{"compound": "orthorhombic MgCd2Se3 (magnesium cadmium selenide)", "space_group": "Imm2", "system": "at 300 K", "method": "r2SCAN+rVV10", "frequency below which phonons contribute 50% of κL [1/cm]": 28, "frequency below which phonons contribute 90% of κL [1/cm]": 69}
{"compound": "La3UO6Cl3", "space_group": "P63/m", "system": "at 600 K", "method": "r2SCAN", "frequency below which phonons contribute 50% of κL [1/cm]": 46, "frequency below which phonons contribute 90% of κL [1/cm]": 410}
{"compound": "L11 PtCu", "system": "at 300 K", "method": "r2SCAN", "frequency below which phonons contribute 50% of κL [1/cm]": 75, "frequency below which phonons contribute 90% of κL [1/cm]": 141}
{"compound": "orthorhombic MgGaMoO4 (magnesium gallium molybdenum oxide)", "space_group": "Imma", "system": "at 600 K", "method": "r2SCAN+U", "frequency below which phonons contribute 50% of κL [1/cm]": 81, "frequency below which phonons contribute 90% of κL [1/cm]": 179}
{"compound": "monoclinic CuInTeS", "space_group": "Cc", "system": "at 300 K", "method": "r2SCAN+rVV10", "frequency below which phonons contribute 50% of κL [1/cm]": 32, "frequency below which phonons contribute 90% of κL [1/cm]": 61}
{"compound": "rhombohedral B4C", "system": "at 600 K", "method": "r2SCAN", "frequency below which phonons contribute 50% of κL [1/cm]": 203, "frequency below which phonons contribute 90% of κL [1/cm]": 456}
{"compound": "ThSiO4", "space_group": "I41/amd", "system": "at 300 K", "method": "r2SCAN", "frequency below which phonons contribute 50% of κL [1/cm]": 60, "frequency below which phonons contribute 90% of κL [1/cm]": 162}
{"compound": "CuSbAs2", "space_group": "I-42d", "system": "at 600 K", "method": "r2SCAN+rVV10", "frequency below which phonons contribute 50% of κL [1/cm]": 42, "frequency below which phonons contribute 90% of κL [1/cm]": 88}
{"compound": "Yb2FeS4 thiospinel", "system": "at 300 K", "method": "r2SCAN", "frequency below which phonons contribute 50% of κL [1/cm]": 34, "frequency below which phonons contribute 90% of κL [1/cm]": 83}
{"compound": "tetragonal ZrTiN2 (zirconium titanium nitride)", "space_group": "P4/mmm", "system": "at 300 K", "method": "r2SCAN", "frequency below which phonons contribute 50% of κL [1/cm]": 118, "frequency below which phonons contribute 90% of κL [1/cm]": 213}
{"compound": "monoclinic SrO2 (strontium oxide)", "space_group": "C2/c", "system": "at 300 K", "method": "r2SCAN", "frequency below which phonons contribute 50% of κL [1/cm]": 76, "frequency below which phonons contribute 90% of κL [1/cm]": 183}
{"compound": "cubic Sr2AlRuO6 (strontium aluminum ruthenium oxide)", "space_group": "Fm-3m", "system": "at 600 K", "method": "r2SCAN", "frequency below which phonons contribute 50% of κL [1/cm]": 133, "frequency below which phonons contribute 90% of κL [1/cm]": 374}